With r2SCAN meta-GGA, we obtain for a defect pair of a Ge atom occupying an Y lattice site and a Si atom occupying an Y lattice site in C-type Y<sub>2</sub>O<sub>3</sub> (charge +2, on the Y site with 6 O at 2.25 to 2.33 Å) a Bader charge of Y (one atom 3.3 Å from the defect's centre) of 2.22 e, a Bader charge of O (one atom 3.4 Å from the defect's centre) of -1.42 e, a Bader charge of O (one atom 3.5 Å from the defect's centre) of -1.59 e, a Bader charge of O (one atom 3.6 Å from the defect's centre) of -1.41 e, a Bader charge of O (one atom 4.6 Å from the defect's centre) of -1.42 e and a Bader charge of Y (one atom 4.7 Å from the defect's centre) of 2.21 e.